First-principles data

Formula  Symmetry  Theory  Remark  Electron effective mass [m₀]
In₃Al₂GaN₆  C2/m, no. 12  HISS  doubtful  0.31
Al₂AsPSe₆Te₂  P1, no. 1  HLE16  -  1.33
K₃La₂YTe₆  C2/m, no. 12  GGA-PBEsol  doubtful  0.49
Sb₄Se₄I₃Cl  Cm, no. 8  r2SCAN+D3(BJ)  -  0.33
Al3GaS2Te4  P1  r²SCAN  -  0.38
Si₂STe₂Se  Cm, no. 8  rVV10  -  0.45
MgAgI3  R-3  r²SCAN  -  0.29
TiSiC₂  P-4m2, no. 115  r²SCAN  -  0.47